DFT results

Formula; Space group; Case; Method; Remark; Electron effective mass m* [m_0]
RbO3Cl; R3m; -; r2SCAN; -; 1.16
ordered AlP0.5Sb0.5; P-4m2; under uniaxial strain of +1.5% in the [001] direction, other dimensions fixed; WC; doubtful; 0.27